Computed values

According to r²SCAN, Y6AsBi3Sb2 (space group C2) (+1.5% uniaxial strain along [100]) has a volume of 30.0 Å³/atom. According to r2SCAN-L, HfPd8 (space group I4/mmm) (+1% uniaxial strain along [001]) has a calculated band gap of 0.00 eV. According to mBEEF, SrLa2SnO6 (space group R3) (R3 order with 62% unlike pairs) (remark: doubtful: it includes the strain energy of another functional's geometry) has an energy relative to the R3 order with 71% unlike pairs of -9.519 meV/atom. At the HSE level, the titanium chromium selenide Ti3CrSe8 (space group P-3m1) shows a calculated band gap of 0.00 eV.